First-principles data

[MACE-MPA-0 (machine-learned potential)] In5Ga3P4Sb4 (space group Pm): V/N = 28.8 Å³/atom